Calculated properties

RbBaBr3 (100) in #59, film thickness 9.8 Å | vdW-DF3-opt2 | electron affinity: 2.60 eV
YbPd5 in #191 | PBEsol (remark: doubtful: two programs disagree under PBEsol) | density of states within about 0.4 eV of the Fermi level: 0.804 states/eV per atom
A15 Nb3Si in Pm-3n, Ru substituting for Nb, 1 in 24 | HSE06 | density of states within about 0.4 eV of the Fermi level: 0.757 states/eV per atom
sodium azide (10-10) in #166, film thickness 10.5 Å | r²SCAN+rVV10 | calculated band gap: 1.79 eV
GaAl4N5 (100) in #82, film thickness 13.9 Å | HSEsol | ionization potential: 6.52 eV
Ag4TeO4S in P213, As substituting for O (site 2 of 2), 1 in 16 | rev-vdW-DF2 | calculated gap between filled and empty levels: 0.000 eV
SrAu2ZnSn in #119, neutral antisite tin on the gold sublattice (Sn_{Au}), 25-site supercell | r²SCAN+SOC | density of states within about 0.4 eV of the Fermi level: 0.398 states/eV per atom
BaZn2 in #74, strontium atom occupying a barium lattice site (Sr_{Ba}), site fraction 1/8 | r²SCAN | density of states within about 0.4 eV of the Fermi level: 0.627 states/eV per atom